Formula, System, Theory, Remark, 0/-1 trap level above the In0.5Ga0.5As valence band edge [eV]
a regular As-As bond with added Cl near the interface of Al2O3 on As-terminated In0.5Ga0.5As(001), "1.2 Å into the In0.5Ga0.5As from interface 1, the upper As-terminated (001) face of In0.5Ga0.5As against Al2O3", TASK, one site in one model; the passivant doesn't stay bonded at the defect; includes a wider rearrangement of the stack; the same calculation in HSE06 missed its lab check, 0.04